Simulation summary

Within r2SCAN with independent particles and HSE06's gap, BaMg3TiN4 (barium magnesium titanium nitride) (I4_1/a, tetragonal) is found to have an abs. coeff. (589 nm) of 0.00 per μm.
Within r2SCAN with independent particles and HSE06's gap, AgTcO2F4 (P-42_1m, tetragonal) (gap: HSE06, wavelength: 589, thickness: 500) is found to have an abs. coeff. (589 nm) of 0.97 per μm, a theoretical maximum solar cell efficiency for a film 500 nm thick of 13.5 % and an independent-particle electronic dielectric constant of 3.83.
Ba15Be4O12Te7 (P-3m1, trigonal) was studied in r2SCAN with independent particles and HSE06's gap, where its abs. coeff. (589 nm) equals 0.00 per μm.
Na2SnO2 (sodium tin oxide) (Pbcn, orthorhombic) was studied in r2SCAN+rVV10 with independent particles and HSE06's gap, where its abs. coeff. (589 nm) equals 0.00 per μm.
NbOF2 (C2, monoclinic) (gap: HSE06, wavelength: 589, thickness: 500) was studied in r2SCAN with independent particles and HSE06's gap, where its abs. coeff. (589 nm) equals 0.65 per μm, its theoretical maximum solar cell efficiency for a film 500 nm thick equals 18.0 % and its independent-particle electronic dielectric constant equals 4.48.
Within r2SCAN with independent particles and HSE06's gap, CaMg3SiN4 (I4_1/a, tetragonal) is found to have an abs. coeff. (589 nm) of 0.00 per μm.
BeWO4 (beryllium tungsten oxide) (I4_1/amd, tetragonal) was studied in an independent-particle absorption spectrum (r2SCAN, shifted to HSE06's gap), where its abs. coeff. (589 nm) equals 0.00 per μm, its Δn at 589 nm equals 0.105 and its calculated optical absorption edge minus bandgap equals 0.19 eV.
Hg3ZrSe2Br6 (C2/c, monoclinic) was studied in r2SCAN+rVV10 with independent particles and HSE06's gap, where its abs. coeff. (589 nm) equals 0.00 per μm.
Within r2SCAN+rVV10 with independent particles and HSE06's gap, Na2Si2Se5 (Cmcm, orthorhombic) is found to have an abs. coeff. (589 nm) of 0.00 per μm.
Within r2SCAN+rVV10 with independent particles and HSE06's gap, Na2Ge2Se5 (Cmcm) is found to have an abs. coeff. (589 nm) of 0.00 per μm.
Hg3ZrTe2Br6 (P2_1/c, monoclinic) (gap: HSE06, wavelength: 589, thickness: 500) was studied in r2SCAN+rVV10 with independent particles and HSE06's gap, where its abs. coeff. (589 nm) equals 0.00 per μm.
CaCd(SeCN)4 (P-1, triclinic) (gap: HSE06, wavelength: 589, thickness: 500) was studied in an independent-particle absorption spectrum (r2SCAN, shifted to HSE06's gap) (remark: on HSE06's gap), where its abs. coeff. (589 nm) equals 0.00 per μm, its theoretical maximum solar cell efficiency for a film 500 nm thick equals 0.0 %, its refractive index n (λ = 589 nm) equals 2.00, its Δn at 589 nm equals 0.600 and its constringence equals 19.2.